DFT results

ωB97X-D3(BJ) run on the transition state of the gas-phase ligand exchange Pt(CH3)2(cod) + BCl3 → Pt(CH3)(cod)Cl + BCl2CH3, singlet path; cod: 1,5-cyclooctadiene finished: B-C distance (forming bond) = 1.62 Å, B-C Mayer bond order (forming bond) = 1.03